Simulation summary

Mg2GeSe4 [I-4, #82]
functional: HSEsol
net spin moment: 0.00 μB per atom

FeOF [Pmn2_1, #31]
functional: r2SCAN+rVV10
E_AFM − E_FM at the same geometry: -394.0 meV per magnetic atom
change in ferromagnetic stabilization energy per 1% increase in volume: 10.62 meV per magnetic atom
volume change on going from antiparallel to parallel spin order: 3.00 %
moment magnitude with parallel spin alignment relative to that with antiparallel alignment: 1.05
proportion of the energy gain from antiparallel spin ordering removed by expanding the cell volume by 1%: 2.7 %
energy of the ferromagnetic state relative to the antiferromagnetic state at the same geometry: 394 meV per magnetic atom

Ni3Sr2Se2 [R-3m, #166]
functional: r²SCAN
density: 5.73 g/cm3
energy of cohesion: 3.98 eV/atom
density of states at the Fermi energy: 0.24 per eV per atom

ZnCu2Si [I4/mmm, #139], NM calculation
functional: r²SCAN
density: 7.35 g/cm3
energy of cohesion: 3.43 eV/atom
density of states at the Fermi energy: 0.34 per eV per atom

KV5S8 [Cm]
functional: r²SCAN
formation energy per atom: -1.30 eV/atom

CoSiB [Pnma, #62]
functional: a learned potential, on a structure that the potential relaxed and DFT didn't
V_MLIP (MLIP-relaxed geometry, not DFT-relaxed): 9.87 A^3/atom
energy of formation ΔE_f from a machine-learned interatomic potential at the geometry optimized with that potential rather than DFT: -0.212 eV/atom
MLIP energy above competing phases (MLIP-relaxed structure, no DFT relaxation): 160 meV atom⁻¹

ThTl2Cl6 [P2_1/c, #14]
functional: r2SCAN+rVV10
density: 5.02 g/cm3
energy relative to competing phases: 60 meV atom⁻¹
energy of cohesion: 4.07 eV/atom

Mg7Ca2Sr2N8 [P3m1, #156]
functional: r²SCAN
average volume per atom: 13.5 A^3/atom